Crystal & Case & Functional & Bader charge of the In atom [e] & Total Bader charge of the ligands [e] & Outward movement of the In atom [Å] & Shortest bond distance from the In atom to the surface [Å] & Number of surface bonds retained by the In atom \\
\hline
InF$_{3}$ surface with (01$\bar{1}$2) orientation & top In atom (originally bonded to 6 F) carrying 1 CF3COO (the surface has 1 F fewer), in-plane supercell area: 1.17 nm2 & r2SCAN+rVV10 & 2.22 & -0.68 & 0.04 & 2.06 & 5 \\